rev-vdW-DF2 gives solid Nd(C12H22NO2)3 (C12H22NO2 has SMILES CCC(C=C([O-])C(C)(C)C)=NCCOC) (molecular solid crystallizing in P-1, primitive cell containing 2 formula units) (remark: this method missed its lab check on differences between like compounds) a change in zero-point energy on sublimation of -0.8 kJ/mol.
rev-vdW-DF2 predicts that the sublimation 1/2 Ti2(iPr-amd)2Cl6(s) → TiC8Cl3H17N2(g) (molecular solid crystallizing in P21/c, primitive cell containing 2 formula units) (remark: this method missed its lab check on differences between like compounds) has a change in zero-point energy on sublimation of -3.2 kJ/mol.